1. low-cristobalite SiO2(101) (single-silanol coverage: 4.9 nm⁻²), band of the antisymmetric C-H stretch of CH3 bonded to O (6 modes per cell) at the reacting site after the step O-H* + Hf(OMe)4 → O-Hf(OMe)3* + MeOH, slab model with a cell area of 1.6 nm²: PBEsol (remark: the product may have lower forms) average length of the bonds undergoing the stretching vibration 1.106 Å
2. neutral Cu atom interacting with a neutral Ta atom in vacuum, b = 0 trajectory on the lowest electronic state found, as a function of relative translational energy: scalar-relativistic MP2 (remark: not checked against measurements; lacks spin-orbit coupling, which matters here; less sure, as one determinant describes the pair poorly) minimum interatomic separation R_min in a collision at 30 eV 1.309 Å, minimum interatomic separation R_min in a collision at 100 eV 1.069 Å
3. a 3-atom W cluster on a free monolayer of MoS2, with one top S in 16 missing, lowest form found, unreacted with the surface: rev-vdW-DF2 (remark: the same calculation in r2SCAN+rVV10 missed its lab check; each separated part has a vacancy of its own; rests on an intact structure that is metastable against reacting with the surface; the flat form isn't level) energy gain per atom on clustering of isolated adatoms (positive if clustering is favorable) 0.50 eV, adatom detachment energy (one atom, final state an isolated adatom) 0.85 eV
4. amorphous Al2O3 with 7.2 OH per nm², reaction Mo(CO)6 → Mo(CO)5* + CO at a full inhibitor layer of acetylacetone (enol) (bound by Hacac + OH* → C5H7O2* + H2O; 3.6 per nm²), 1.11 nm² cell, gas at 10 Pa: transition-state theory on rev-vdW-DF2//r²SCAN+rVV10 (remark: not checked against measurements; a surface atom is drawn up, over an unknown barrier; an unconfirmed saddle; one patch of a glass that a learned potential made; the slab has a lower form; with estimated vibrations) common logarithm of the net per-site reaction rate in s⁻¹ at 150 °C, competition from other reactions ignored -19.4, common logarithm of the net per-site reaction rate in s⁻¹ at 250 °C, competition from other reactions ignored -15.7, common logarithm of the net per-site reaction rate in s⁻¹ at 350 °C, competition from other reactions ignored -13.1
5. elementary step BH2Br* + * → BHBr* + H* on Mo(110): harmonic transition-state theory on optB88-vdW//rev-vdW-DF2 (remark: the same calculation in rev-vdW-DF2 missed its lab check on barriers) log10(k_f/s⁻¹) at 200 °C 8.2, log10(k_f/s⁻¹) at 300 °C 9.2, log10(k_f/s⁻¹) at 400 °C 9.9, log10 of the reverse rate constant in s⁻¹ at 300 °C, per site at unit coverages 8.1, log10 of the reactive uptake coefficient per gas-surface collision at T = 300 °C 0.0
6. tetragonal (P42/nmc) HfO2 with Al on 3.12% of the cation sites and F on 1.56% of the anion sites, stress-free, one quasi-random Hf31AlO63F cell: r²SCAN (remark: not checked against measurements; the tetragonal cell is distorted, and is tetragonal only on average) average high-frequency dielectric constant ε_∞ 4.61
7. amorphous InGaO_x (In/Ga = 1/1), Ga atom (neighbours O at 1.81, 1.85 and 1.91 Å; H at 1.60 Å; nearest metal Ga at 2.89 Å; 1.6 Å from the defect) at an O vacancy holding one H (charge +1; as H on metal; the missing O was bonded to 1 In and 2 Ga; nearest metals Ga at 1.8 Å, In at 2.0 Å, Ga at 2.7 Å, Ga at 3.0 Å and In at 3.2 Å): r²SCAN (remark: such values missed their lab check; a learned potential made the glass) quadrupole interaction constant C_Q of the ⁷¹Ga nucleus -16.9 MHz, η_Q 0.52
8. bare amorphous InGaZnO4 substrate, surface O atom (bonded to Ga, and to C of the adsorbate; 0.3 Å below the adsorbate-free surface's top heavy atom) beside reacted CF2 (split into CF (on Ga and O) and F (on Ga and Zn)), at a coverage of 0.86/nm²: r²SCAN ΔSCF on r²SCAN+rVV10 geometries (remark: its lab check passed, but had no case like this; one small patch, and a learned potential made the glass; other products may be lower) initial-state contribution to the O 1s core-level shift relative to the substrate peak 2.55 eV
9. amorphous HfO2 with 6.7 OH per nm², reaction [C4H9S]* + Ru(EtCp)2 → EtCp* + [C4H9S]Ru(EtCp) (Ru(EtCp)2 = bis(ethylcyclopentadienyl)ruthenium) at a full inhibitor layer of butanethiol (bound by BuSH + OH* → C4H9S* + H2O; 3.3 per nm²), less one molecule per cell,, 1.19 nm² cell, gas at 10 Pa: transition-state theory on rev-vdW-DF2//r²SCAN+rVV10 (remark: not checked against measurements; a lower path may exist; from a constrained structure, not a true saddle; one patch of a glass that a learned potential made; the constraint may raise the top; the separated products may be too high; the true top may be higher; with estimated vibrations) common logarithm of the net per-site reaction rate in s⁻¹ at 150 °C, competition from other reactions ignored -38.2, common logarithm of the net per-site reaction rate in s⁻¹ at 250 °C, competition from other reactions ignored -31.2, common logarithm of the net per-site reaction rate in s⁻¹ at 350 °C, competition from other reactions ignored -26.5
10. F-terminated Si(110) (one F per surface Si atom), etch step (*Si)(*SiF)2SiF + MeOH(g) → (*Si)(*SiF)2Si(OCH3) + HF(g) (MeOH replacing F), lateral cell size: 1.25 nm²: HSE06-D3(BJ)//r²SCAN+rVV10 (remark: its k-points omit Γ, so the gap may be too wide) calculated band gap of the thin slab before the reaction step, including surface states 2.43 eV, highest occupied level of the slab relative to the vacuum level before reaction -7.36 eV, E_LUMO − E_vac of the slab before reaction -4.93 eV, calculated gap between the highest occupied and lowest unoccupied levels of the thin slab at the TS, including surface states 2.43 eV, calculated thin-slab E_gap incl. surface states after reaction and desorption of any volatile product 2.43 eV, top of the slab's occupied states relative to vacuum at the end of the step, with any evolved gas removed -6.91 eV
11. zinc blende AlN with Ca on 33.3% of the cation sites and Ta on 16.7% of the cation sites, stress-free, one quasi-random Al24Ca16Ta8N48 cell: HSE06 on r²SCAN+rVV10 geometries (remark: this method missed its lab check) calculated energy band gap (counting any defect levels) 1.97 eV
12. single Si vacancy in the near-interface region of HfO2 on (001)-oriented Si, 8.5 Å inside the Si from Si/HfO2 interface 1 (top (001) face of Si), site with 4 bonds to Si: HISS (remark: one site in one model; the defect moves or rebonds away from this site; not converged with the cell's size; the same calculation in HSE06 missed its lab check) Hubbard U of the defect level, U_eff, with q = 0 as the middle charge state 0.19 eV, Hubbard U of the defect level, U_eff, with q = -1 as the middle charge state 0.61 eV
13. gas-phase reaction Si(CH3)3(OC(CH3)(CHC(CH3)(O))) → Si(CH3)3(OC(CH2)(CHC(CH3)(O))) + H: a collision-limit estimate on CCSD(T)//PBE0-D3(BJ) with Lindemann falloff (remark: not checked against measurements) log10 of the upper-bound rate coefficient in s⁻¹ (300 °C, 100 Pa N2 buffer gas) -16.9
14. CH2C(C)NC adsorbed on the Co/Si-terminated CoSi(100) surface: r²SCAN+rVV10//rev-vdW-DF2 (remark: the same calculation in rev-vdW-DF2 missed its lab check; the slab's lower magnetic state isn't used) ΔE_f (vs. CH4(g), NH3(g), H2(g)) 6.65 eV
15. a free-standing (110) film of 8 cation layers cut from polar orthorhombic (Pca21) Hf0.5Zr0.5O2, polar axis c, Hf and Zr in alternate planes, 2×1 cell, bare: one-shot HSE06 on r²SCAN+rVV10 orbitals and geometries (remark: this method missed its lab check; the k-mesh can miss a band edge) ionisation energy from the bulk band edge (mean of both faces) 6.91 eV
16. Hg(NH3)(H2O)5²⁺ (aq), distorted octahedral, S = 0: ωB97M-V/SMD//B3LYP-D4 with no outer waters WBI(Hg–NH3) 0.36, smallest WBI between Hg and a coordinated water molecule 0.06, Hg–H₂O Wiberg bond order (highest value) 0.17
17. free-standing (100) film of 8 cation layers cut from body-centred tetragonal (P42/mnm) GaN, orientation given in the axes of a 5.5 × 5.5 × 3.2 Å cell, both faces clean: r²SCAN+rVV10 (remark: not checked against measurements) cation layer 1 effective coordination number (layers numbered from the surface, mean of top and bottom) 3.4, cation layer 2 effective coordination number (layers numbered from the surface, mean of top and bottom) 3.9, cation layer 3 effective coordination number (layers numbered from the surface, mean of top and bottom) 4.0, cation layer 4 effective coordination number (layers numbered from the surface, mean of top and bottom) 4.0
18. 4H-CSi, Pd_Si, at a hexagonal (h) Si lattice site, total spin moment 1 μB in the +1 charge state and 2 μB in the 0 charge state: HISS (remark: from an extrapolated curve; such barriers missed their lab check, and real ones can be far lower) height of the crossing point above the initial-state minimum in the configuration coordinate diagram, hole capture at q = 0 0.54 eV
19. individual Cs atom on a substrate-free, vacancy-free h-BN single layer: HSE06+rVV10 on r²SCAN+rVV10 geometries (remark: not checked against measurements) barrier to cross the sheet from its landing position 13.96 eV
20. neutral As atom interacting with a neutral Ba atom in vacuum, lowest-lying state found, unrestricted orbitals: scalar-relativistic CCSD(T) (remark: unlike r2SCAN's) difference between the numbers of majority- and minority-spin electrons at 0.7 Å 1
21. C2F5 → C2F4 + F (gas phase), parent molecule: pentafluoroethyl radical: CCSD(T)//ωB97X-D3(BJ) (remark: not checked against measurements) BDE(0 K) 3.10 eV
22. cleavage of the WO(OH)–OH bond in gas-phase WO(OH)2: ωB97M-V//ωB97X-D3(BJ) (remark: not checked against measurements) BDE(0 K) 5.36 eV
23. wurtzite AlN [P6_3mc], Mn_Al, charge state -1, 5 unpaired electrons, free-carrier scattering neglected, defect concentration 1 × 10²⁰ cm⁻³, T = 300 K, RTA: PBEsol (partly with r²SCAN force constants) + T-matrix and Boltzmann transport (remark: the same calculation in r2SCAN missed its lab check on dopants that give free carriers; the defect's scattering is probably a little low; leaves out scattering by the defect's spin or reorientation) phonon frequency at 50% thermal conductivity accumulation 3.2 THz, phonon MFP Λ at κ_cum/κ_L = 50% 420 nm
24. CH adlayer on the Ir(211) surface, periodic surface cell of 1.09 square nanometres: optB88-vdW//rev-vdW-DF2 average formation energy per adsorbate at a coverage of 12.8 nm⁻², relative to gas-phase CH4 and H2 1.09 eV, average formation energy per adsorbate at a coverage of 14.6 nm⁻², relative to gas-phase CH4 and H2 1.31 eV, average formation energy per adsorbate at a coverage of 16.4 nm⁻², relative to gas-phase CH4 and H2 1.46 eV
25. the reaction Rh(acac)(CO)2* → Rh(CO)2* + acac* on Rh(111) precovered with 23.5 B per nm², 1.57 nm² cell, acac: acetylacetonate: harmonic transition-state theory on r²SCAN+rVV10//rev-vdW-DF2 (remark: the same calculation in rev-vdW-DF2 missed its lab check on clean surfaces' barriers; the surface itself rearranges; the layer has a lower arrangement that the search missed; the saddle has no imaginary mode on a rigid slab; the search may have missed a lower arrangement of the layer; the slab's lower magnetic state isn't used; may be too fast, as any rise to the separated fragments isn't counted) log10(k_f/s⁻¹) at 200 °C -11.7, log10(k_f/s⁻¹) at 300 °C -7.3, log10(k_f/s⁻¹) at 400 °C -4.3
26. first transition state in the aqueous cleavage of the Si-H bond of Si(OH)-H on an edge of a ten-atom cage cut from silicon and capped with H, as on a (100) face (a cluster model of silicon) by water, 3 further explicit waters, in pure water, associative path; at this point: Si-O forms and 2 H transfers: ωB97M-V/SMD//B3LYP-D4 WBI of the Si–H bond to the leaving group 0.85, IAO charge on the central Si atom 0.97 e, partial charge on the leaving hydrogen from intrinsic atomic orbital analysis -0.19 e, WBI(Si–O, forming) 0.47
27. the gas-phase reaction Ti(SiH3)(NMe2)3 → Ti(NMe2)3 + SiH3: a collision-limit estimate on CCSD(T)//PBE0-D3(BJ) (remark: not checked against measurements) log10 of the upper limit to the high-pressure-limit rate constant (s⁻¹) at 200 °C -9.8, log10 of the upper limit to the high-pressure-limit rate constant (s⁻¹) at 300 °C -4.9, log10 of the upper limit to the high-pressure-limit rate constant (s⁻¹) at 400 °C -1.5
28. one added water molecule (whole or as two hydroxyls) in amorphous Ga-Zn oxide (Ga:Zn = 5:1), at a site beside a void where it rests at charge 0 as two hydroxyls, with O bonded to Ga at 1.91 Å, Zn at 2.08 Å, and O bonded to Ga at 1.95 Å, Zn at 2.08 Å, Ga at 2.09 Å: r²SCAN (remark: a learned potential made the glass; not checked against measurements, and a related check on crystals missed; one site in one model) E(2 OH) − E(intact molecule) -0.39 eV
29. bare W(110), reaction MoCp2H2 → MoH(C5H5)2* + H* (MoCp2H2 = bis(cyclopentadienyl)dihydridomolybdenum) at a full inhibitor layer of bis(dimethylamino)dimethylsilane (bound by SiMe2(NMe2)2 → SiC4H12N* + C2H6N*; 1.3 per nm²), 1.48 nm² cell: optB88-vdW//r²SCAN+rVV10 (remark: not checked against measurements; the inhibitors move aside, over an unknown barrier; the top may be a constrained point on the way into the layer) saddle-point energy relative to the isolated reactants 1.64 eV, ΔE_TS, inhibited minus uninhibited surface, each at its best site 5.91 eV
30. bare Ru(0001), surface Ru atom (bonded to H and 9 Ru; level with the adsorbate-free surface's top heavy atom; one of 2 alike) beside the adsorbed product of the step C5H5* → C5H4* + H* (earlier: Cp is adsorbed alone), coverage 0.99 per nm²: RPBE ΔSCF on r²SCAN+rVV10 geometries (remark: its lab check passed, but had no case like this; the product may have lower forms) Fermi-referenced Ru 3d5/2 XPS binding energy calibrated to a single measured peak 279.70 eV, Ru 3d5/2 BE shift from the substrate signal -0.29 eV
31. Si–Si bond-breaking reaction in H2O solution between HF and an edge SiH(OH)-Si unit of the H-saturated Si10 cage representing a silicon (100) facet, 3 additional explicit water molecules, 1 M etchant, associative mechanism: B3LYP-D4/C-PCM (remark: this method missed its lab check) free-energy increase ΔG at 25 °C between the two states identified by ωB97M-V as setting the barrier 90.3 kJ mol⁻¹
32. amorphous indium gallium zinc oxide with an atomic ratio of In:Ga:Zn = 2:1:2, O atom (of a hydroxyl; neighbours Ga at 2.02 Å (which has 5 O), Ga at 2.02 Å (5 O), Zn at 2.29 Å (5 O); H at 0.971 Å; 0.97 Å from the defect) at interstitial H (charge -1; as a hydroxyl; nearest metals Ga at 2.5 Å, Ga at 2.6 Å, Zn at 2.7 Å, Zn at 2.7 Å and Zn at 3.0 Å): LAK on r²SCAN geometries (remark: such values missed their lab check; a learned potential made the glass; it may ionize in a larger cell; metals trap two of the electrons, and in HSE06 such forms are almost never as stable as charge +1; includes a lasting rearrangement of the glass) nuclear quadrupole coupling constant C_Q of ¹⁷O -6.73 MHz, η_Q 0.71